Relaxed structures from a DFT study of Sb on Mg's site in MgZn7Se8 (F-43m)

They can include metastable forms and reference structures, such as a clean host or a free molecule. Learned potentials proposed many of the starting structures, and made any amorphous part.

A periodic cell (Mg3SbSe32Zn28, charge -1), relaxed in HSE06 with forces of up to 0.10 eV/Å left:
64
Lattice="0 11.4043 0 -11.4043 0 0 0 0 11.4043" pbc="T T T"
Zn -0.004 5.669 0.021
Zn -5.736 11.401 0.021
Zn -8.573 2.832 0.092
Zn -2.916 2.918 0.06
Mg -5.646 5.76 0.062
Zn -8.488 8.49 0.061
Se -4.121 7.285 1.305
Se -9.966 1.439 1.439
Se -4.289 1.421 1.46
Se -7.129 4.276 1.457
Se -1.427 4.278 1.46
Se -9.984 7.116 1.46
Se -7.126 9.978 1.46
Se -1.652 9.753 1.892
Zn -8.581 0.077 2.824
Zn -11.329 2.823 2.823
Zn -2.891 5.801 2.774
Zn -5.604 8.514 2.774
Zn -5.711 2.877 2.869
Zn -8.528 5.693 2.869
Zn -2.892 0.082 3.007
Zn -11.322 8.513 3.007
Se -4.262 4.325 4.238
Se -7.081 7.143 4.238
Se -7.164 1.481 4.252
Se -1.395 1.484 4.323
Se -9.924 4.24 4.252
Se -1.466 7.106 4.302
Se -4.299 9.939 4.303
Se -9.921 10.01 4.323
Zn -8.563 2.842 5.725
Zn -2.863 2.899 5.679
Mg -0.005 5.64 5.696
Zn -5.705 5.701 5.684
Zn -8.507 8.543 5.679
Zn -2.856 8.549 5.71
Mg -5.766 11.399 5.696
Zn -0.015 11.39 5.723
Se -4.319 1.509 7.07
Se -7.128 4.278 7.121
Se -9.897 7.087 7.071
Se -4.288 7.117 7.131
Se -1.435 9.97 7.142
Se -9.986 1.419 7.162
Se -1.468 4.237 7.162
Se -7.17 9.937 7.163
Zn -2.972 0.022 8.461
Zn -2.89 5.658 8.548
Zn -11.384 8.434 8.463
Zn -5.748 8.515 8.548
Zn -8.538 0.006 8.578
Zn -5.732 2.844 8.561
Zn -11.399 2.869 8.577
Zn -8.562 5.673 8.561
Se -1.705 1.627 9.793
Se -9.78 9.702 9.796
Se -1.382 7.025 9.902
Se -4.38 10.024 9.901
Se -7.146 1.442 10.004
Se -9.963 4.26 10.004
Se -4.306 4.258 9.957
Se -7.149 7.1 9.958
Zn -2.45 8.956 10.985
Sb -0.543 10.864 11.058

A periodic cell (Mg3SbSe32Zn28, charge +3), relaxed in DD-RSH-CAM:
64
Lattice="0 11.4043 0 -11.4043 0 0 0 0 11.4043" pbc="T T T"
Sb -0.004 11.396 0.005
Zn -2.933 2.932 0.11
Zn -8.47 8.469 0.107
Se -4.295 1.421 1.422
Se -9.951 1.451 1.437
Se -7.16 4.242 1.443
Se -1.421 4.3 1.42
Se -9.979 7.106 1.421
Se -7.102 9.979 1.42
Se -4.243 7.157 1.456
Se -1.457 9.945 1.457
Zn -2.942 0.105 2.941
Zn -5.707 2.864 2.859
Zn -0.111 2.93 2.93
Zn -8.538 5.695 2.858
Zn -2.865 5.7 2.864
Zn -11.296 8.461 2.938
Zn -5.703 8.535 2.864
Zn -8.47 11.293 2.929
Se -7.163 1.455 4.232
Se -9.947 4.238 4.231
Se -1.457 7.157 4.244
Se -4.246 9.943 4.245
Se -1.422 1.421 4.295
Se -4.275 4.272 4.274
Se -7.129 7.125 4.274
Se -9.978 9.979 4.293
Mg -5.701 0.01 5.699
Zn -8.535 2.866 5.691
Zn -2.859 2.864 5.705
Mg -11.39 5.701 5.698
Zn -5.701 5.7 5.699
Zn -8.536 8.542 5.705
Zn -2.866 8.535 5.702
Zn -11.401 11.402 5.699
Se -9.973 1.427 7.095
Se -7.124 4.277 7.123
Se -4.276 7.125 7.128
Se -1.421 9.979 7.101
Se -4.233 1.455 7.161
Se -1.444 4.241 7.161
Se -9.946 7.168 7.16
Se -7.161 9.956 7.16
Zn -8.471 0.112 8.47
Zn -11.287 2.93 8.47
Zn -5.692 2.866 8.534
Zn -8.534 5.709 8.533
Zn -2.86 5.695 8.537
Zn -5.705 8.541 8.537
Zn -0.109 8.468 8.468
Zn -2.931 11.293 8.469
Se -1.44 1.453 9.949
Se -4.233 4.238 9.946
Se -7.163 7.168 9.945
Se -9.951 9.963 9.95
Se -7.096 1.427 9.972
Se -9.972 4.304 9.972
Se -1.422 7.106 9.979
Se -4.293 9.979 9.978
Zn -8.469 2.93 11.286
Zn -2.936 8.464 11.297
Zn -11.401 5.699 11.4
Mg -5.698 5.704 11.389
Zn -5.7 11.403 11.4

A periodic cell (Mg3SbSe32Zn28, charge +2, net moment 1 μB), relaxed in DD-RSH-CAM with forces of up to 0.15 eV/Å left:
64
Lattice="0 11.4043 0 -11.4043 0 0 0 0 11.4043" pbc="T T T"
Zn -2.918 2.916 0.066
Zn -8.485 8.483 0.066
Se -4.286 1.423 1.421
Se -7.146 4.255 1.447
Se -1.422 4.286 1.421
Se -9.978 7.116 1.421
Se -7.115 9.979 1.421
Se -9.896 1.505 1.508
Se -4.252 7.149 1.456
Se -1.501 9.9 1.501
Zn -2.919 0.068 2.918
Zn -5.701 2.862 2.856
Zn -0.068 2.915 2.917
Zn -8.539 5.699 2.856
Zn -2.861 5.696 2.86
Zn -11.333 8.483 2.918
Zn -5.705 8.54 2.86
Zn -8.486 11.333 2.917
Se -7.148 1.459 4.247
Se -9.942 4.252 4.247
Se -1.422 1.423 4.285
Se -4.275 4.275 4.274
Se -7.126 7.126 4.274
Se -1.457 7.148 4.252
Se -4.253 9.943 4.252
Se -9.978 9.979 4.285
Mg -5.697 0.007 5.696
Zn -8.54 2.86 5.699
Zn -2.857 2.862 5.701
Mg -11.394 5.704 5.696
Zn -5.7 5.7 5.7
Zn -8.538 8.544 5.7
Zn -2.861 8.54 5.704
Zn -11.403 11.402 5.702
Se -9.976 1.425 7.113
Se -4.249 1.459 7.147
Se -7.124 4.277 7.123
Se -1.448 4.255 7.145
Se -4.275 7.126 7.125
Se -9.942 7.152 7.147
Se -7.145 9.952 7.145
Se -1.422 9.979 7.114
Zn -8.489 0.066 8.488
Zn -11.334 2.912 8.488
Zn -5.701 2.86 8.539
Zn -8.54 5.7 8.539
Zn -2.857 5.7 8.539
Zn -5.7 8.544 8.538
Zn -0.067 8.483 8.484
Zn -2.918 11.334 8.485
Se -1.509 1.506 9.894
Se -4.249 4.253 9.941
Se -7.148 7.152 9.941
Se -9.895 9.891 9.894
Se -7.114 1.425 9.975
Se -9.976 4.288 9.975
Se -1.422 7.116 9.977
Se -4.285 9.98 9.978
Zn -8.489 2.912 11.334
Zn -2.918 8.483 11.333
Sb -11.4 0 11.398
Zn -11.403 5.699 11.402
Mg -5.697 5.704 11.393
Zn -5.703 11.403 11.402

A periodic cell (Mg3SbSe32Zn28, charge +1), relaxed in DD-RSH-CAM:
64
Lattice="0 11.4043 0 -11.4043 0 0 0 0 11.4043" pbc="T T T"
Zn -2.943 2.911 0.038
Zn -8.496 8.462 0.041
Se -4.303 1.418 1.42
Se -1.436 4.268 1.423
Se -9.988 7.1 1.421
Se -4.245 7.16 1.447
Se -7.137 9.969 1.423
Se -7.134 4.271 1.453
Se -1.473 9.93 1.455
Se -9.836 1.566 1.643
Zn -2.861 5.699 2.847
Zn -5.707 8.543 2.847
Zn -2.888 0.045 2.873
Zn -5.709 2.857 2.859
Zn -0.048 2.916 2.934
Zn -8.547 5.694 2.86
Zn -11.358 8.516 2.875
Zn -8.486 11.357 2.936
Se -1.46 7.159 4.231
Se -4.247 9.946 4.231
Se -1.435 1.42 4.287
Se -7.137 1.466 4.278
Se -9.941 4.267 4.277
Se -4.279 4.281 4.268
Se -7.125 7.126 4.268
Se -9.985 9.971 4.288
Zn -8.563 2.842 5.722
Zn -2.871 2.855 5.699
Zn -5.716 5.689 5.697
Mg -0.012 5.713 5.679
Zn -8.55 8.533 5.7
Zn -2.868 8.539 5.69
Mg -5.693 11.393 5.68
Zn -0.012 11.393 5.708
Se -9.996 1.409 7.14
Se -4.29 1.462 7.124
Se -7.138 4.268 7.128
Se -1.462 4.269 7.12
Se -9.945 7.117 7.126
Se -4.284 7.122 7.111
Se -7.138 9.943 7.122
Se -1.44 9.966 7.119
Zn -0.008 2.883 8.507
Zn -2.878 5.685 8.53
Zn -5.719 8.53 8.531
Zn -0.058 8.459 8.475
Zn -8.524 11.397 8.509
Zn -2.946 11.351 8.474
Zn -5.732 2.839 8.552
Zn -8.566 5.675 8.553
Se -1.65 1.557 9.828
Se -9.853 9.758 9.833
Se -4.291 4.264 9.933
Se -7.142 7.118 9.933
Se -7.157 1.41 9.982
Se -9.995 4.249 9.982
Se -1.44 7.099 9.967
Se -4.304 9.967 9.967
Sb -11.338 0.072 11.326
Zn -2.892 8.513 11.341
Zn -8.518 2.887 11.402
Mg -5.693 5.714 11.402
Zn -0.013 5.681 11.398
Zn -5.723 11.392 11.398

A periodic cell (Mg3SbSe32Zn28, net moment 1 μB), relaxed in DD-RSH-CAM:
64
Lattice="0 11.4043 0 -11.4043 0 0 0 0 11.4043" pbc="T T T"
Zn -8.525 2.879 0.027
Mg -5.673 5.731 0.007
Zn -0.024 5.681 0.008
Zn -2.798 8.606 0.048
Zn -5.723 11.38 0.008
Zn -2.965 2.877 0.067
Zn -8.527 8.439 0.067
Se -1.337 10.067 1.321
Se -1.455 4.254 1.44
Se -7.15 9.949 1.44
Se -4.317 1.391 1.455
Se -7.117 4.287 1.457
Se -10.013 7.087 1.455
Se -4.228 7.176 1.45
Se -9.817 1.588 1.697
Zn -0.064 8.607 2.781
Zn -2.798 11.34 2.781
Zn -5.727 2.838 2.868
Zn -8.566 5.678 2.869
Zn -2.876 5.7 2.861
Zn -5.704 8.528 2.861
Zn -0.082 2.878 2.95
Zn -8.526 11.322 2.95
Se -1.465 7.176 4.213
Se -4.228 9.939 4.213
Se -7.154 1.443 4.288
Se -1.471 1.39 4.3
Se -9.961 4.25 4.288
Se -4.294 4.268 4.278
Se -7.136 7.111 4.278
Se -10.014 9.933 4.3
Zn -8.583 2.821 5.728
Zn -2.884 2.838 5.711
Zn -5.727 5.678 5.71
Mg -0.023 5.731 5.659
Zn -8.566 8.521 5.711
Zn -2.877 8.527 5.688
Mg -5.673 11.381 5.659
Zn -0.024 11.38 5.707
Se -10.011 1.393 7.142
Se -4.303 1.442 7.139
Se -7.152 4.252 7.136
Se -1.473 4.286 7.102
Se -9.962 7.101 7.139
Se -4.294 7.11 7.12
Se -7.118 9.932 7.102
Se -1.456 9.948 7.133
Zn -0.042 2.877 8.511
Zn -2.885 5.677 8.55
Zn -0.083 8.439 8.511
Zn -5.727 8.52 8.55
Zn -2.965 11.321 8.511
Zn -8.527 11.362 8.511
Zn -5.744 2.821 8.567
Zn -8.583 5.661 8.567
Se -1.71 1.585 9.803
Se -9.819 9.694 9.803
Se -4.304 4.249 9.946
Se -7.155 7.1 9.946
Se -7.158 1.393 9.996
Se -10.011 4.246 9.996
Se -1.472 7.088 9.997
Se -4.316 9.932 9.997
Sb -10.911 0.493 10.898

A periodic cell (Mg3SbSe32Zn28, charge -1), relaxed in DD-RSH-CAM:
64
Lattice="0 11.4043 0 -11.4043 0 0 0 0 11.4043" pbc="T T T"
Zn -0.003 5.668 0.024
Zn -5.738 11.402 0.023
Zn -8.569 2.836 0.097
Zn -2.914 2.919 0.067
Mg -5.641 5.765 0.06
Zn -8.486 8.492 0.068
Se -4.117 7.288 1.281
Se -9.972 1.433 1.432
Se -7.115 4.29 1.448
Se -4.289 1.417 1.459
Se -1.425 4.278 1.468
Se -9.988 7.116 1.46
Se -7.127 9.98 1.468
Se -1.648 9.756 1.869
Zn -8.581 0.079 2.825
Zn -11.327 2.823 2.824
Zn -2.892 5.808 2.766
Zn -5.597 8.513 2.767
Zn -5.711 2.876 2.867
Zn -8.529 5.694 2.867
Zn -2.893 0.08 3.005
Zn -11.325 8.512 3.005
Se -4.261 4.329 4.234
Se -7.076 7.145 4.234
Se -7.155 1.474 4.26
Se -1.394 1.486 4.322
Se -9.932 4.25 4.26
Se -1.461 7.098 4.306
Se -4.308 9.944 4.306
Se -9.92 10.012 4.322
Zn -8.563 2.842 5.722
Zn -2.864 2.902 5.681
Mg -0.007 5.642 5.696
Zn -5.706 5.7 5.687
Zn -8.504 8.542 5.681
Zn -2.855 8.55 5.704
Mg -5.764 11.397 5.696
Zn -0.015 11.391 5.721
Se -4.322 1.497 7.065
Se -7.129 4.277 7.124
Se -9.909 7.084 7.065
Se -4.287 7.119 7.131
Se -1.437 9.968 7.143
Se -9.986 1.419 7.161
Se -1.458 4.244 7.157
Se -7.162 9.947 7.158
Zn -2.97 0.012 8.468
Zn -2.895 5.654 8.548
Zn -11.393 8.437 8.469
Zn -5.752 8.511 8.548
Zn -8.538 0.008 8.579
Zn -5.728 2.842 8.56
Zn -11.397 2.868 8.578
Zn -8.563 5.678 8.561
Se -1.703 1.623 9.8
Se -9.784 9.704 9.803
Se -1.387 7.02 9.908
Se -4.385 10.018 9.908
Se -7.146 1.446 10.006
Se -9.96 4.259 10.006
Se -4.313 4.261 9.968
Se -7.145 7.093 9.968
Zn -2.469 8.936 10.998
Sb -0.539 10.869 11.033
